Calculated properties

Crystal  Case  Method  Remark  Result
fluorinated ZnO(10-10) (wurtzite) with F at 11.9 per nm²  surface Zn atom (bonded to 2 O and 2 F, and to F of the adsorbate; 2.7 Å below the adsorbate-free surface's top heavy atom) beside reacted HF (split into F (on Zn) and H (on O)), coverage 0.75 per nm²  r²SCAN ΔSCF on r²SCAN+rVV10 geometries  its lab check passed, but had no case like this; the surface is metastable, as it has a lower form; other products may be lower  zinc 2p3/2 core-electron binding energy shift (ΔCEBE) from the same level in the substrate 0.84 eV; Zn 2p3/2 core-level shift excluding final-state screening, relative to the same line of the substrate 0.16 eV; final-state relaxation term in BE(Zn 2p3/2) − BE(substrate Zn 2p3/2) 0.68 eV
bare zinc-blende ZnS(110)  surface Zn atom (bonded to 3 S, and to Cl of the adsorbate; 0.3 Å below the adsorbate-free surface's top heavy atom) beside intact adsorbed HfCl4, coverage 0.82 per nm²  PBEsol ΔSCF on r²SCAN+rVV10 geometries  its lab check passed, but had no case like this  zinc 2p3/2 core-electron binding energy shift (ΔCEBE) from the same level in the substrate -0.10 eV